Computed values

## structurally reorganized variant of NH2- and NH-bearing amorphous Si3N4, one impact of a neutral 5 eV H atom, incident along the normal, aimed at a point 0.1 Å from the highest Si atom, on a line that passes 0.60 Å from H 0.7 Å above the top and 0.66 Å from N at the top, slab at 0 K
r2SCAN molecular dynamics results
remark: not checked against measurements; a longer run might end differently; one trajectory, not a mean; a learned potential made the glass
relaxed hydrogen depth below the host's highest atom, negative above it, for the atom that stays: -0.2 Å
number of unrestored bonds in the slab between the remaining atoms, after relaxing: 0.00
count of newly formed bonds among the remaining slab atoms after relaxation: 0.00